Simulation summary

K2HfH2F4 (space group Amm2) was studied in optB86b-vdW, where its average volume per atom equals 12.9 Å3/atom.
Within PET-OMat-S (machine-learned potential), the Ir_Hf defect in tetragonal Hf2Ge (space group #140) (site fraction 1/16) is found to have a ΔE_sub of 1.18 eV.
Within vdW-DF2, monoclinic SnAgYTe3 (space group #11) is found to have an average electron effective mass of 0.27 m_0.
Within r²SCAN, the O_i (q = 0) defect in hexagonal In5Sr (space group #191) (supercell of 36 atoms) is found to have a largest host-atom relaxation distance of 0.353 angstrom.
Within LDA, the (11-20) rhombohedral PtU surface (space group #166) (d_slab = 5.7 Å) is found to have a WF of 3.90 eV.
The As_P (q = 0) defect (site 2 of 6) in monoclinic Ga2In2P3As (space group #6) (32-atom supercell, elemental reference states) was studied in HSE06, where its ΔEf equals 0.00 eV.
Within HSE06, tetragonal Ru2YbSi2 (space group #139) is found to have an electronic DOS in a window of about ±0.4 eV centered on the Fermi energy of 0.460 states/eV per atom.
the (11-20) trigonal Zn2AgAu2Sr surface (space group #164) (d_slab = 4.5 Å) was studied in r²SCAN (remark: doubtful), where its WF equals 3.80 eV.
cubic PbSnTi6 (space group #210) was studied in BEEF-vdW, where its electronic DOS in a window of about ±0.4 eV centered on the Fermi energy equals 1.455 states/eV per atom.
Within PBEsol, a neutral Sb vacancy in BaNi2SnSb (space group P4/nmm) (30-atom cell) is found to have an electronic DOS in a window of about ±0.4 eV centered on the Fermi energy of 0.610 states/eV per atom.
Within HSE06, monoclinic ULi2Te3 (space group #12) is found to have a largest local magnetic moment (spin contribution) of 2.109 μB.
Within HISS, a neutral Te vacancy (3-fold site) in a sheet of Sb2Te5 (35-atom cell) (remark: doubtful) is found to have a valence band maximum below the vacuum level of 5.06 eV.
The V_Sc (q = 0) defect (site 2 of 3) in orthorhombic InSc2N3 (space group #47) (supercell of 48 atoms) was studied in mBEEF (remark: doubtful: the moment doesn't fit the electron count, so bands are partly filled on this k-mesh), where its total magnetization of the cell equals 2.433 μB and its largest local magnetic moment (spin contribution) equals 0.326 μB.
Within MACE-MPA-0 (machine-learned potential), triclinic Sn2Hg3Cs2S8 (space group #2) (remark: doubtful: it relaxed to a cell whose proportions differ from the given one's by over 8%) is found to have a K0 of 10 GPa.
The (001) surface of MoPd12 (space group Im-3) (11.0 Å film) was studied in HSE06, where its computed band-gap energy equals 0.00 eV.
tetragonal Pt7CaSb2P2 (space group #139) was studied in r²SCAN+SOC (remark: doubtful: the average over energy may be far from the value at the Fermi level itself, and can even change the other way), where its electronic DOS in a window of about ±0.4 eV centered on the Fermi energy equals 0.350 states/eV per atom.
The Sn_Mn defect (5-fold site) in tetragonal Mn4N3 (space group #139) (site fraction 1/20) was studied in PBEsol, where its ΔE_sub equals 2.99 eV.
Within optPBE-vdW, the Te_I defect (site 3 of 3) in triclinic W2O3I4 (space group #2) (site fraction 1/16) (remark: doubtful: the moment doesn't fit the electron count, so bands are partly filled on this k-mesh) is found to have a total magnetization of the cell of 0.654 μB and a largest local magnetic moment (spin contribution) of 0.102 μB.
The (10-10) surface of ScNiAl (space group P-62m) (17.7 Å film) was studied in MACE-MPA-0 (machine-learned potential), where its specific surface energy equals 1.57 J m⁻².
monoclinic Ge3AsP2 (space group #12) was studied in MACE-MPA-0+D3(BJ) (machine-learned potential) (remark: without LO-TO splitting), where its highest Γ-point phonon frequency equals 327 cm-1.
the (100) tetragonal Zn4Pd2Y surface (space group #136) (d_slab = 7.3 Å) was studied in HISS (remark: doubtful), where its electronic DOS in a window of about ±0.2 eV centered on the Fermi energy equals 0.460 states/eV per atom.
A (11-20) slab of Zr4CSb2As (approximately 7 Å thick) was studied in PBEsol, where its cell parameter a equals 6.258 angstrom, its b equals 13.79 angstrom, its average nearest-neighbor distance ⟨dNN⟩ equals 2.515 angstrom and its z_max − z_min of the atomic positions equals 6.294 angstrom.
Within r²SCAN+D3(BJ), the (11-20) trigonal RuLaSbO6 surface (space group #149) (d_slab = 10.5 Å) is found to have a largest local magnetic moment (spin contribution) of 1.149 μB.
The As_Se defect (next to 1 Hg and 3 Zn) in rhombohedral Zn3HgSe2Te2 (space group #160) (25% As doping) was studied in LDA, where its computed energy gap between occupied and unoccupied states equals 0.000 eV.